Calculated properties

- (110) barium zinc fluoride surface (Cmc21), F termination above Zn, from the bulk band edges: r2SCAN electron affinity 2.08 eV
- (001) Ba2Zn2B6O13 surface (P-1), Zn termination above 2 O, from the bulk band edges: HSE06 electron affinity 1.19 eV
- (011) SrFe2OS2 surface (Pmmn), FeS2 termination above Sr, from the bulk band edges: HSE06 electron affinity 2.59 eV
- (01-15) Hf2Ru3Sb2 surface (R3m), Ru termination above Hf and Ru, from the bulk band edges: HSE06 electron affinity 2.73 eV